First-principles data

gaseous MnBr(CO)5, name: bromopentacarbonylmanganese
functional: ωB97X-D3(BJ)
largest ∠C–Mn–C: 171 deg